DFT results

Within PET-OMat-S (machine-learned potential), Cs1 In1 Se1 [C2/m, #12] (remark: doubtful: it relaxed to a cell whose proportions differ from the given one's by over 8%) is found to have a lowest optical phonon frequency at Γ (imaginary shown as negative) of 32.93 cm⁻¹.
Within SevenNet-0 (machine-learned potential), In1 Lu1 O1 S1 [Cmme, #67] is found to have a lowest optical phonon frequency at Γ (imaginary shown as negative) of -108.4 cm⁻¹.
Within PBEsol, Cd1 Pb1 Se4 Sn2 [C2/m, #12] (biaxial ε∥ = +3%, (010) plane) is found to have a lowest optical phonon frequency at Γ (imaginary shown as negative) of -39.56 cm⁻¹.
Mo3 S3 Se2 Te1 [P3m1, #156] was studied in GFN1-xTB (tight binding) (remark: doubtful: it relaxed to a cell whose proportions differ from the given one's by over 8%), where its lowest optical phonon frequency at Γ (imaginary shown as negative) equals 19.80 cm⁻¹.
Within PBEsol, Al1 Ir1 Pd1 Zr1 [F-43m, #216] is found to have a lowest optical phonon frequency at Γ (imaginary shown as negative) of 89.06 cm⁻¹.
Within MACE-MPA-0 (machine-learned potential), Mn1 Pb1 Y1 [P63/mmc, #194] (in the unit cell of ScMnPb) is found to have a lowest optical phonon frequency at Γ (imaginary shown as negative) of 72.83 cm⁻¹.
C1 Ge1 [Imm2, #44] was studied in r2SCAN, where its lowest optical phonon frequency at Γ (imaginary shown as negative) equals 173.4 cm⁻¹.
ordered Zn0.5Hg0.5Se0.5Te0.5 [P3m1, #156] (under biaxial strain of +3% in the (001) plane, other dimensions fixed) was studied in r2SCAN, where its lowest optical phonon frequency at Γ (imaginary shown as negative) equals 22.10 cm⁻¹.
Within PBEsol, As1 Ba1 H1 [R3m, #160] is found to have a lowest optical phonon frequency at Γ (imaginary shown as negative) of 101.2 cm⁻¹.
Within PET-OMAD-S+D3(BJ) (machine-learned potential), ordered Sn0.125Si0.875C [P-4m2, #115] is found to have a lowest optical phonon frequency at Γ (imaginary shown as negative) of 105.6 cm⁻¹, an average lattice thermal conductivity at 300 K of 170.1 W/(m·K), a lattice thermal conductivity κ⊥ (normal to c) at 300 K of 220.0 W/(m·K), a c-axis lattice thermal conductivity at 300 K of 70.23 W/(m·K) and an orientation-averaged phonon thermal conductivity at 300 K for isotopically pure material of 212.2 W/(m·K).
Bi2 Pd1 Sn1 [Cmmm, #65] (in the unit cell of PdSnSb2) was studied in HSE06, where its lowest optical phonon frequency at Γ (imaginary shown as negative) equals 30.77 cm⁻¹.
In1 Nb5 [P-62m, #189] was studied in PBEsol, where its lowest optical phonon frequency at Γ (imaginary shown as negative) equals -70.83 cm⁻¹.